* quartz (silicon(IV) oxide) in #154, B replacing Si (B_Si), site fraction 1/9: DFT-PBE net spin magnetic moment per cell 1 Bohr magnetons, largest local magnetic moment (spin contribution) 0.183 Bohr magnetons
* cubic cobalt monogermanide, neutral Ge vacancy (V_Ge), supercell of 32 atoms: DFT-PBEsol (remark: doubtful: the moment doesn't fit the electron count, so bands are partly filled on this k-mesh) net spin magnetic moment per cell 4.697 Bohr magnetons, largest local magnetic moment (spin contribution) 0.553 Bohr magnetons